Simulation summary

| Formula | Space group | Case | Method | Calculated E$_g$ (direct) [eV] |
|---|---|---|---|---|
| Al$_5$As$_4$Sb | I-4, tetragonal | +2.25% uniaxial strain parallel to [001] | PBEsol+D3 | 1.604 |